According to one-shot HSE06 on r2SCAN+rVV10 orbitals and geometries, a T-phase (P42/nmc) ZrO2 (001) film with 2 layers of metal ions and vacuum on both sides (indexed on a 3.6 × 3.6 × 5.2 Å cell, with 2 H2O taken up on each face per 26 Å² cell) (remark: the same calculation in r2SCAN+rVV10 missed its lab check; it may have no barrier to the lower form; only metastable) has a specific surface energy (mean of both faces, relative to the crystal and free H2O at 0 K) of 0.12 J m-2 and a ΔE per adsorbed H2O with respect to the clean film (negative when adsorption is favored) of -0.838 eV.